DFT results

amorphous SiO₂ with 4.1 OH/nm², H2O adsorbed on a full inhibitor layer of ethanol (bound by EtOH + OH* → C2H5O* + H2O; 3.4 per nm²), in-plane cell area 1.45 nm²
functional: transition-state theory on r²SCAN+rVV10
remark: this method missed its lab check on layers' densities and losses; one patch of a glass that a learned potential made; the slab has a lower form
Arrhenius E_des for intact molecular desorption at 250 °C: 0.51 eV
log10 A (s⁻¹), molecular desorption, 250 °C: 16.5
base-10 logarithm of the rate constant for desorption of the intact molecule in s⁻¹ at 150 °C: 10.4
base-10 logarithm of the rate constant for desorption of the intact molecule in s⁻¹ at 250 °C: 11.6
base-10 logarithm of the rate constant for desorption of the intact molecule in s⁻¹ at 350 °C: 12.4
base-10 logarithm of the rate constant for desorption of the intact molecule in s⁻¹ at 450 °C: 12.9